Simulation summary

1. orthorhombic cadmium zinc selenide (Cd3ZnSe4) (Amm2, No. 38), indium replacing cadmium (In_Cd) (site 2 of 2), 1 in 12: r²SCAN theoretical largest Eg near the Fermi energy 0.935 eV, theoretical energy gap between occupied and unoccupied states 0.000 eV
2. tetragonal cesium calcium fluoride (Cs2CaF4) (I4/mmm, No. 139): HSE cell volume per atom 22 Å^3/atom
3. monoclinic barium calcium nitride (BaCaN4) (C2, No. 5), neutral calcium vacancy (V_Ca), 24-atom cell: GGA-PBEsol density of states N(E) averaged over approximately EF ± 0.4 eV 0.453 states/eV per atom
4. tetragonal Mn-Pt-Fe compound MnPt4Fe5 (P4/m, No. 83): r²SCAN density of states N(E) averaged over approximately EF ± 0.4 eV 0.590 states/eV per atom, spin polarisation in the vicinity of the Fermi level -43.29 %, largest atomic spin magnetic moment 3.732 Bohr magnetons
5. wolframite-type nickel(II) molybdate, tantalum replacing molybdenum (Ta_Mo), 1 in 4: AM05 largest atomic spin magnetic moment 1.391 Bohr magnetons
6. tetragonal strontium gold arsenide (SrAu4As2) (P42/mnm, No. 136), neutral gold on the arsenic site (Au_As), 28-atom cell: GAM density of states N(E) averaged over approximately EF ± 0.4 eV 0.276 states/eV per atom
7. Pt12Co2Ni (I4/m): GGA-PBEsol cell volume per atom 14 Å^3/atom
8. tetragonal Y-Ni-Sn compound YNi4Sn6 (001) (I-42m, No. 121), 9.3 Å film: r2SCAN+SOC (remark: doubtful: it includes the strain energy of another functional's geometry) surface energy σ 0.6 J m-2
9. AgAlTe2 (I-42d), Rh substituting for Al, 1 in 8: SevenNet-l3i5 (machine-learned potential) energy of substitution 1.7 eV
10. cubic Ti-Pt-Cu compound TiPtCu4 (F-43m, No. 216), scandium replacing titanium (Sc_Ti), 1 in 4: r²SCAN cell length a 6.749 Å, mean dopant–neighbour distance over the 16 closest atoms 2.855 Å, relative change in volume per atom 1.276 %
11. tetragonal strontium iridium arsenide (SrIr2As2) (I4/mmm, No. 139): BEEF-vdW density of states N(E) averaged over approximately EF ± 0.4 eV 0.467 states/eV per atom
12. monoclinic titanium tantalum carbide (Ti4Ta2C5) (C2/m, No. 12): PET-OMAD-S (machine-learned potential) bulk modulus B0 209 GPa
13. Hf4NbZn5 (P4/mmm), (101) surface, 6.5 Å film: HSE density of states N(E) averaged over approximately EF ± 0.2 eV 0.725 states/eV per atom
14. orthorhombic scandium indium gallium nitride (Sc3InGa2N6) (Amm2, No. 38), neutral gallium vacancy (V_Ga) (site 2 of 2), 24-atom cell, from the pure elements: OFR2 (remark: doubtful: it includes the strain energy of another functional's geometry) formation energy E_f 4.6 eV
15. tetragonal Ag1 B1 Hg2 Se4 (I-4, No. 82), magnesium replacing silver (Mg_Ag), 1 in 4: GGA-PBEsol (remark: doubtful) energy of substitution -1.6 eV
16. orthorhombic calcium yttrium oxide (CaY2O4) (Cmcm, No. 63): SevenNet-0 (machine-learned potential) formation energy -3.3 eV per atom
17. orthorhombic vanadium tungsten boride (VWB4) (Pmmm, No. 47): SCAN density of states N(E) averaged over approximately EF ± 0.4 eV 0.435 states/eV per atom
18. tetragonal Ir-Co compound Ir3Co (100) (I4/mmm, No. 139), 7.5 Å film: mBEEF density of states N(E) averaged over approximately EF ± 0.2 eV 1.159 states/eV per atom, spin polarisation in the vicinity of the Fermi level -9.70 %, largest atomic spin magnetic moment 2.078 Bohr magnetons
19. cubic Sc-Pt-Pd-In compound ScPtPdIn (110) (F-43m, No. 216), 9.2 Å film: HSE theoretical band gap Eg 0.0 eV
20. Cu3Au-type MgPt3 (111), 11.3 Å film: r2SCAN+SOC surface energy σ 1.6 J m-2
21. trigonal W-Ru-Ir-Cu compound W2RuIr4Cu (11-20) (P3m1, No. 156), 6.8 Å film: HSE theoretical band gap Eg 0.0 eV
22. monoclinic Ag-Cu-Al-In compound Ag6Cu3Al2In (C2/m, No. 12): MACE-MPA-0 (machine-learned potential) modulus of rigidity (Hill average) 26.48 GPa, isotropic Young's modulus in the Voigt–Reuss–Hill (VRH) scheme 72.52 GPa, frequency of the highest optical mode at Γ in the computed cell 228.4 1/cm, formation energy referenced to the P4/mmm phases of Ag2CuAl and Ag2CuIn 7.495 meV/atom, Poisson's ratio (Hill) 0.369, vL (polycrystal) 3.858 km s⁻¹
23. monoclinic Nb2 Pt1 S4 Se2 (C2/m, No. 12), two-dimensional structure, 1 layer: SOGGA density of states N(E) averaged over approximately EF ± 0.2 eV 0.190 states/eV per atom
24. orthorhombic CaTiO3 (calcium titanium trioxide) (Imma, No. 74), arsenic replacing oxygen (As_O) (4-fold site), 1 in 24: HSE energy of substitution 8.6 eV
25. orthorhombic Mg1 S2 Te1 Zn2 (100) (Imm2, No. 44), 10.0 Å film: PBEsol+U ionization potential 5.3 eV
26. β-bismuth iron oxide (100) (Pnma, No. 62), 11.1 Å film: GGA-PBEsol (remark: not the ground state) density of states N(E) averaged over approximately EF ± 0.2 eV 0.525 states/eV per atom, spin polarisation in the vicinity of the Fermi level -63.61 %
27. WMo3S3Te5 (Pm): HSE (remark: doubtful: it includes the strain energy of another functional's geometry) formation energy -0.5 eV per atom
28. tetragonal zirconium cobalt phosphide (ZrCo4P2) (P42/mnm, No. 136), neutral zirconium vacancy (V_Zr), 28-atom cell, from the pure elements: SevenNet-l3i5 (machine-learned potential) formation energy E_f 3.6 eV
29. W4STe7 (P3m1), I substituting for Te (site 1 of 7), 1 in 28: HSE theoretical largest Eg near the Fermi energy 0.495 eV, theoretical energy gap between occupied and unoccupied states 0.000 eV
30. tetragonal Ru-Al compound Ru2Al3 (I4/mmm, No. 139), niobium replacing ruthenium (Nb_Ru), 1 in 10: HSE density of states N(E) averaged over approximately EF ± 0.4 eV 0.205 states/eV per atom
31. tetragonal tin germanide (SnGe9) (I-4m2, No. 119), bismuth replacing tin (Bi_Sn), 1 in 5: r2SCAN+SOC (remark: doubtful: it includes the strain energy of another functional's geometry) energy of substitution 1.2 eV
32. monoclinic scandium aluminum nitride (Sc4Al3N7) (Cm, No. 8), neutral scandium vacancy (V_Sc) (site 2 of 4), 42-atom cell, from the pure elements: PET-OMat-S (machine-learned potential) formation energy E_f 8.6 eV